r2SCAN gives Zr6RuOs2 (space group I4/mmm, No. 139) a formation energy per atom of -0.39 eV per atom. r²SCAN+rVV10 predicts that AlSiCN (space group P3m1, No. 156) has a formation energy per atom of -0.96 eV per atom. r2SCAN predicts that LiHf2Co2CuSn2 (space group R3m, No. 160) has a formation energy per atom of -0.30 eV per atom. r2SCAN predicts that CuPb2 (space group P4_2/mnm, No. 136) has a formation energy per atom of 0.21 eV per atom. HSE06 predicts that BeWO4 (space group F-43m, No. 216) has a formation energy per atom of -2.38 eV per atom. r2SCAN gives LaAlN2 (space group Pna2_1, No. 33) a formation energy per atom of -1.48 eV per atom. r2SCAN predicts that W2Si3O12 (space group Pbcn, No. 60) has a formation energy per atom of -2.63 eV per atom. r2SCAN gives RaPbO3 (space group I4/mcm, No. 140) a formation energy per atom of -1.84 eV per atom. r2SCAN predicts that Ba4Bi2HgZnO12 (space group R-3, No. 148) has a formation energy per atom of -1.78 eV per atom. r2SCAN predicts that Sr3Mg6Sn2Si3 (space group P6_3/m, No. 176) has a formation energy per atom of -0.37 eV per atom. r2SCAN gives Tl2Sb2O(PO4)2 (space group P2_1/c, No. 14) a formation energy per atom of -1.82 eV per atom. r2SCAN gives Y5Si3O12N (space group P21/m) a formation energy per atom of -3.45 eV per atom.